Simulation summary

monoclinic Sc₃B₂AlN₆ (Cm) | GGA-PBEsol | atomic volume 11.6 A^3/atom
cubic TlLi₃Te₃ (Pm3̄m) | PET-MAD-S 1.6 (machine-learned potential) | atomic volume 30.9 A^3/atom